{"formula": "fluorinated MgO(111) (13.1 nm⁻² bridging F) after adsorption of 6.6 nm⁻² HF", "case": "0.92 nm² cell", "xc": "r2SCAN+rVV10", "remark": "a rebuilt layer, which a real surface needn't reach; from a provisional projection", "mean F-Mg ICOHP (added F bonded to 2 Mg) [eV]": -1.46, "mean F-Mg bond order ICOBI (added F bonded to 2 Mg)": 0.13}